DFT results

Ga2Ge4O11 (space group P-1) (on the lattice of In2Ge4O11) was studied in r2SCAN+D3(BJ), where its computed E_gap equals 2.19 eV. Within PBEsol, Ge₃Si₃N₈ (space group R3) (fixed Hf₃Si₃N₈ cell) is found to have an average nearest-neighbor distance of 1.797 angstrom and an average Ge-site bond length (4 nearest neighbors) of 1.928 angstrom. Si3C5 (space group P-43m) was studied in GFN1-xTB (tight binding) (remark: without LO-TO splitting), where its highest optical phonon frequency at Γ equals 827 cm⁻¹. the tungsten molybdenum telluride W₃MoTe₈ (space group Pm) (ε_biax = +3% in the (001) plane, all other strains zero) was studied in PBE+D3(BJ), where its density of states N(E) averaged over approximately EF ± 0.4 eV equals 0.348 states/eV per atom and its mean in-plane stress σ∥ (positive = tensile) equals 5.142 GPa. Within PBE, the platinum palladium nickel germanide PtPd₂NiGe₄ (space group Pm) (-1.5% (001) biaxial strain) is found to have a d_max from Ni to its first coordination shell of 2.557 angstrom and an out-of-plane strain normal to (001) of 1.869 %. TaMoS₂Se₂ (space group P3m1) was studied in PBE+D3(BJ), where its atomic volume equals 19.3 A^3/atom. Within r2SCAN, LiNbO3-type manganese metastannate is found to have a largest atomic spin magnetic moment of 4.483 μB. A sheet of GeSc2Se4 (-1.5% biaxial strain in its plane) was studied in r2SCAN+rVV10 (remark: doubtful), where its electron affinity χ equals 5.02 eV.